[HSE] beta-TaNO (P21/c): minimum first-shell coordination distance d_min of Ta = 2.008 Å, maximum first-shell bond length around tantalum = 2.161 Å
[r²SCAN] Ta2Mo9 (C2/m, no. 12): minimum first-shell coordination distance d_min of Ta = 2.778 Å, maximum first-shell bond length around tantalum = 2.781 Å
[HSE] B-tantalum pentoxide (C2/c, no. 15): minimum first-shell coordination distance d_min of Ta = 1.835 Å, maximum first-shell bond length around tantalum = 2.146 Å
[r²SCAN] TaAs2 (tantalum diarsenide) (C2/m, no. 12): minimum first-shell coordination distance d_min of Ta = 2.664 Å, maximum first-shell bond length around tantalum = 3.420 Å
[HSE] monoclinic Ba2BiTaO6: minimum first-shell coordination distance d_min of Ta = 1.994 Å, maximum first-shell bond length around tantalum = 1.994 Å
[r²SCAN] ZrTaW2C4 (C2/m): minimum first-shell coordination distance d_min of Ta = 2.202 Å, maximum first-shell bond length around tantalum = 2.283 Å
[r2SCAN+D3(BJ)] VSn2TaTe7Se (Pm, no. 6): minimum first-shell coordination distance d_min of Ta = 2.745 Å, maximum first-shell bond length around tantalum = 2.809 Å
[r²SCAN] TaTiSi4 (P2/c, no. 13): minimum first-shell coordination distance d_min of Ta = 2.581 Å, maximum first-shell bond length around tantalum = 3.228 Å
[r2SCAN+D3(BJ)] Ta4Te7S (Pm, no. 6): minimum first-shell coordination distance d_min of Ta = 2.441 Å, maximum first-shell bond length around tantalum = 2.812 Å
[r²SCAN] Ta9Ir (C2/m): minimum first-shell coordination distance d_min of Ta = 2.798 Å, maximum first-shell bond length around tantalum = 3.304 Å
[r2SCAN+D3(BJ)] TaWMo2S8 (Cm): minimum first-shell coordination distance d_min of Ta = 2.430 Å, maximum first-shell bond length around tantalum = 2.443 Å
[r²SCAN] Ba3FeTa2O9 (P-3m1), +3% biaxial strain in the (0001) plane (remark: doubtful: the cells may be in different spin or electronic states, so their differences needn't come from the stated change): minimum first-shell coordination distance d_min of Ta = 1.936 Å
[r2SCAN+D3(BJ)] TaPCl (Cm, no. 8): minimum first-shell coordination distance d_min of Ta = 2.411 Å, maximum first-shell bond length around tantalum = 2.669 Å
[r²SCAN] TaNbPd6 (P21/m, no. 11): minimum first-shell coordination distance d_min of Ta = 2.743 Å, maximum first-shell bond length around tantalum = 2.830 Å